When Ge substituting for Nb in LaNbO4 (space group I41/a) (1 in 8) is calculated with PET-OMat-S (machine-learned potential), the substitutional energy is 4.5 eV.